SevenNet-l3i5 (machine-learned potential) run on PbCd₂Te₃ (space group Imm2, No. 44) finished: lowest optical phonon at the zone centre (negative if imaginary) = 13.84 cm⁻¹
r2SCAN+rVV10 run on PbAs2Se2Te2 (space group R-3m), on the lattice of PbAs2S2Te2 finished: lowest optical phonon at the zone centre (negative if imaginary) = 38.00 cm⁻¹
SevenNet-l3i5 (machine-learned potential) run on Mg₂SnPCl₃ (space group P4/mmm, No. 123) finished: lowest optical phonon at the zone centre (negative if imaginary) = 50.19 cm⁻¹
PBE+D3(BJ) run on Hf₂ZrSe₆ (space group P3̄1m, No. 162), at p = 6 GPa finished: lowest optical phonon at the zone centre (negative if imaginary) = 73.42 cm⁻¹
WC run on NaFeAs (space group P4/nmm, No. 129) (remark: doubtful) finished: lowest optical phonon at the zone centre (negative if imaginary) = 139.3 cm⁻¹
PET-OMat-S (machine-learned potential) run on TiNbPt₄Al₂ (space group P4/mmm, No. 123) finished: lowest optical phonon at the zone centre (negative if imaginary) = 40.68 cm⁻¹
PBE+D3(BJ) run on orthorhombic BaCl₂ (space group Pnma, No. 62) finished: lowest optical phonon at the zone centre (negative if imaginary) = 34.37 cm⁻¹, mean electronic relative permittivity = 3.268, long-wavelength refractive index (mean over directions) = 1.808 [expt.: refractive index 1.736 (α)]
PET-OMat-S (machine-learned potential) run on MgY₄ScRu₂ (space group R3̄m, No. 166) finished: lowest optical phonon at the zone centre (negative if imaginary) = -61.07 cm⁻¹
r2SCAN run on TiW (space group Cmmm, No. 65) finished: lowest optical phonon at the zone centre (negative if imaginary) = 149.5 cm⁻¹
LDA run on ZrSe₂ (space group P3̄m1, No. 164), -3% uniaxial strain parallel to [112̄0] finished: lowest optical phonon at the zone centre (negative if imaginary) = 113.1 cm⁻¹
LDA run on ZrS₂ (space group P3̄m1, No. 164) finished: lowest optical phonon at the zone centre (negative if imaginary) = 165.5 cm⁻¹
PBE+D4 run on NaBaIn3P4 (space group P-43m) (remark: doubtful) finished: lowest optical phonon at the zone centre (negative if imaginary) = 60.37 cm⁻¹
PET-OMat-S (machine-learned potential) run on Mn₆Pt₅Cu (space group Pmmm, No. 47) finished: lowest optical phonon at the zone centre (negative if imaginary) = 47.58 cm⁻¹
revPBE run on Ge3C (space group P-4m2) finished: lowest optical phonon at the zone centre (negative if imaginary) = 103.8 cm⁻¹
Stillinger-Weber (force field) run on HgZnSSe (space group R3m, No. 160) finished: lowest optical phonon at the zone centre (negative if imaginary) = 74.99 cm⁻¹
PBE run on HfSnO4 (space group Cmmm) finished: lowest optical phonon at the zone centre (negative if imaginary) = 117.2 cm⁻¹, mean electronic relative permittivity = 4.527
AM05 run on WMo (space group Cmmm, No. 65), +0.8% uniaxial strain parallel to [001] finished: lowest optical phonon at the zone centre (negative if imaginary) = 145.3 cm⁻¹
SevenNet-0+D3(BJ) (machine-learned potential) run on inverse perovskite Ti₃InN, +2.25% uniaxial strain parallel to [110] finished: lowest optical phonon at the zone centre (negative if imaginary) = 145.2 cm⁻¹
PET-OMat-S (machine-learned potential) run on Ni₂GeSi (space group Pm, No. 6) finished: lowest optical phonon at the zone centre (negative if imaginary) = 103.2 cm⁻¹
PBE+D3(BJ) run on TaTe₂ (space group P6₃/mmc, No. 194) finished: lowest optical phonon at the zone centre (negative if imaginary) = 21.55 cm⁻¹
rVV10 run on FeBr3 (space group R-3), +1.2% biaxial strain in the (0001) plane finished: lowest optical phonon at the zone centre (negative if imaginary) = 58.65 cm⁻¹
PBEsol run on LiAl (space group Fd-3m), on the lattice of LiGa finished: lowest optical phonon at the zone centre (negative if imaginary) = 305.6 cm⁻¹
rSCAN run on PbI2, sheet finished: lowest optical phonon at the zone centre (negative if imaginary) = 53.75 cm⁻¹
PBE run on Cu₂InGaO₄ (space group P6̄m2, No. 187), -0.75% uniaxial strain parallel to [0001] finished: lowest optical phonon at the zone centre (negative if imaginary) = 25.82 cm⁻¹